DFT results

(001) BaSnF6 surface [Fm-3m, cubic], t_film = 9.1 Å by HSE → valence band maximum below the vacuum level 10.6 eV
CdInSbSe, film with its surfaces parallel to the (11-20) planes, thickness ≈ 9 Å, indices referred to the ordered cell by HSE → valence band maximum below the vacuum level 5.5 eV
(10-11) KSnF3 surface [R-3, rhombohedral], t_film = 16.0 Å by GGA-PBEsol → valence band maximum below the vacuum level 5.0 eV
Zr3TiSe8 [R-3m], sheet, 2 layers by r2SCAN+D3(BJ) → valence band maximum below the vacuum level 5.8 eV
(010) Lu2S2Te surface [Immm, orthorhombic], t_film = 13.1 Å by r2SCAN+D3(BJ)-ATM+SOC → valence band maximum below the vacuum level 5.6 eV
(100) Sr2Ti2Bi2OF2 surface [I4/mmm, tetragonal], t_film = 4.1 Å by r²SCAN → valence band maximum below the vacuum level 3.4 eV
(001) KAs surface [P212121, orthorhombic], t_film = 11.5 Å by WC → valence band maximum below the vacuum level 1.5 eV
(110) ordered Ba0.5Sr0.5Te surface [P4/mmm, tetragonal], t_film = 6.8 Å by HSE → valence band maximum below the vacuum level 4.9 eV
Ga2TeS, sheet by HSE → valence band maximum below the vacuum level 6.0 eV
ScSCl [Pmmn, orthorhombic], two-dimensional crystal, 3-layer slab by TASK → valence band maximum below the vacuum level 7.3 eV
Ca2CdAsSb [Cmc21], (100) surface, 8.8 Å film by GGA-PBEsol → valence band maximum below the vacuum level 3.7 eV
(100) ordered Rb0.5Li0.5Cl surface [P4/nmm, tetragonal], t_film = 9.4 Å by HSE → valence band maximum below the vacuum level 7.4 eV
ordered InSe0.5S0.5, neutral missing selenium atom in a sheet, simulation box of 32 atoms by r²SCAN (remark: doubtful) → valence band maximum below the vacuum level 5.9 eV
(010) ordered CdS0.5Te0.5 surface [Pmc21, orthorhombic], t_film = 15.0 Å by HISS+SOC → valence band maximum below the vacuum level 5.9 eV
(010) Cu2CdSiSe3Te surface [Cm, monoclinic], t_film = 12.3 Å by HSE → valence band maximum below the vacuum level 6.0 eV
(010) HgSnS surface [P21/m, monoclinic], t_film = 11.9 Å by PBEsol+D3 → valence band maximum below the vacuum level 4.2 eV